First-principles data

At the r2SCAN+rVV10 level, an S atom (bonded to 2 O, and to O of the surface) of intact adsorbed SO2 on amorphous HfO2 with 6.7 OH per nm² (coverage 0.84 per nm²) (remark: one small patch, and a learned potential made the glass) shows a smallest bonded S–O distance of 1.47 Å, a S-O bond length (max) of 1.53 Å, a distance from adsorbate S to the bonded surface O atom of 1.68 Å and a Δz above the uppermost heavy atom of the adsorbate-free surface of -0.9 Å.